Computed values

Crystal; System; Theory; Remark; s contribution to the local spin moment in the PAW sphere [electrons]; p component of the local spin magnetization in the PAW sphere [electrons]; d spin density integrated over the atom's PAW sphere [electrons]
amorphous phase of InGaZnO4 (270 K/ps quench); "In atom (neighbours O at 2.06, 2.09, 2.11, 2.20 and 2.35 Å; nearest metal Ga at 2.92 Å; 2.33 Å from the defect) at an O vacancy (charge +1; the missing O was bonded to 2 In and 1 Ga; nearest metals Ga at 1.3 Å, In at 2.3 Å, In at 3.0 Å, Zn at 3.1 Å and Zn at 3.6 Å)"; HSE06 on r²SCAN geometries; "a learned potential made the glass; it may ionize in a larger cell; this form is never the stable one in HSE06"; 0.014; 0.010; 0.004